orthorhombic CuO$_{3}$Si (Pmma) by r2SCAN+U (remark: with a gain too small to trust) -> twist of the spin spiral 240 ° per nm, period of the spin spiral 15 Å, angle from collinear of the spiral's nearest spins that turn 68 °